DFT results

crystal; case; theory; remark; mean length of the stretching bonds [Å]; Cartesian force constant between the bond's two atoms (along the bond) [eV/Å²]
OH-terminated α-cristobalite SiO2(101) with 4.9 single Si-OH groups per nm²; band of the O-H stretch of OH bonded to Si (one mode per cell) at the reacting site after the step O-HfI3* + H → O-HfI2* + HI (earlier: HfI4 binds at O-H and loses I as HI), 1.6 nm² cell; r2SCAN+rVV10; the product may have lower forms; 0.962; 49.8